Computed values

Calculations on Nb_C in 4H-SiC (on the 2a site with 4 Si neighbours at a mean 1.89 Å) with HSE06 (remark: a charge may not be stable; a further charge may be stable) yield a q_max (stable charge states) of 3 e.
With HSE06, we obtain for Sn_C in B4C (space group #8) (on the 2a site with 6 B neighbours at a mean 1.74 Å) (remark: a charge may not be stable) a q_max (stable charge states) of 1 e and a lowest thermodynamically stable charge state of -2 e.
Calculations on B_Li in ferroelectric LiTaO3 (space group #161) with HSE06 (remark: a further charge may be stable) yield a q_max (stable charge states) of 2 e and a lowest thermodynamically stable charge state of 0.00 e.
With HSE06, we obtain for Cd_C in C (space group #227) a q_max (stable charge states) of 1 e and a lowest thermodynamically stable charge state of -2 e.
Calculations on Na on Ge's site in zinc-blende GeSi (space group F-43m) with r2SCAN with HSE06 band edges (remark: a further charge may be stable) yield a q_max (stable charge states) of 0.00 e and a lowest thermodynamically stable charge state of -2 e.
With HSE06, we obtain for Ru_Hf in 1T-HfS2 a q_max (stable charge states) of 0.00 e and a lowest thermodynamically stable charge state of -2 e.
With r2SCAN+rVV10 with HSE06 band edges, we obtain for Hf_Ge in cristobalite-like GeSe2 (space group #122) (remark: a further charge may be stable) a q_max (stable charge states) of 0.00 e and a lowest thermodynamically stable charge state of -2 e.
Calculations on P_i in 2H-MoTe2 (space group #194) with HSE06 (remark: a lower state may be missing; this method missed its lab check) yield a q_max (stable charge states) of 1 e and a lowest thermodynamically stable charge state of 0.00 e.
Calculations on Sb_Zn in ZnSe with HSE06 yield a q_max (stable charge states) of 2 e and a lowest thermodynamically stable charge state of 0.00 e.
With HSE06, we obtain for Be_Si in β-Si3N4 (space group #176) (remark: a further charge may be stable) a q_max (stable charge states) of 0.00 e and a lowest thermodynamically stable charge state of -2 e.
Calculations on Be_Ga in GaAs with HSE06 (remark: not checked against measurements) yield a q_max (stable charge states) of 0.00 e and a lowest thermodynamically stable charge state of -1 e.
Calculations on interstitial W in ferroelectric LiNbO3 (space group R3c) with r2SCAN with HSE06 band edges (remark: a lower state may be missing; a further charge may be stable; the guest may have taken a host atom's site) yield a q_max (stable charge states) of 6 e.
With DD-RSH-CAM, we obtain for Ni_Y in YAl3N4 (space group #8) (an ordered alloy) (remark: the carriers may be the host's own; a charge may not be stable; this method missed its lab check) a q_max (stable charge states) of 4 e.
Calculations on Na_Hf in ordered Hf0.5Zr0.5O2 (space group #2) (an ordered alloy) with HSE06 yield a q_max (stable charge states) of 1 e and a lowest thermodynamically stable charge state of -3 e.
With DD-RSH-CAM, we obtain for C_O in Pb2ZrTiO6 (space group #160) (on the 9b site with 1 Zr + 1 Ti + 1 Pb neighbours at a mean 2.19 Å) a q_max (stable charge states) of 6 e and a lowest thermodynamically stable charge state of -2 e.
Calculations on Al_Cu in cuprite Cu2O with HSE06 (remark: a further charge may be stable; a charge may not be stable) yield a q_max (stable charge states) of 2 e.
With dielectric-dependent range-separated hybrid r2SCAN, we obtain for Y substituting for Mo in free-standing monolayer 2H-MoSe2 (remark: a further charge may be stable) an upper end of the range of stable charges of 1 e and a minimum stable charge state of -2 e.
With r2SCAN with HSE06 band edges, we obtain for Si_O in B-Nb2O5 (on the 8f site with 2 Nb neighbours at a mean 1.94 Å) (remark: a lower state may be missing; a charge may not be stable; a further charge may be stable) a q_max (stable charge states) of 6 e.
Calculations on In_Cd in wurtzite CdS with DD-RSH-CAM (remark: this method missed its lab check) yield a q_max (stable charge states) of 1 e and a lowest thermodynamically stable charge state of 0.00 e.
With r2SCAN with HSE06 band edges, we obtain for P_i in macedonite (PbTiO3) (remark: a lower state may be missing) a q_max (stable charge states) of 5 e and a lowest thermodynamically stable charge state of -1 e.
Calculations on Na_W in tungstenite (WS2) (space group #194) with r2SCAN+rVV10 with HSE06 band edges yield a q_max (stable charge states) of 0.00 e.
With HSE06, we obtain for Ru_Mo in 2H-MoS2 a q_max (stable charge states) of 1 e.
With DD-RSH-CAM, we obtain for Sr_B in hexagonal BN (remark: this method missed its lab check) a q_max (stable charge states) of 1 e and a lowest thermodynamically stable charge state of -1 e.
Calculations on Ti_i in polar orthorhombic HfO2 (space group #29) with DD-RSH-CAM (remark: a lower state may be missing; this method missed its lab check) yield a q_max (stable charge states) of 4 e and a lowest thermodynamically stable charge state of -2 e.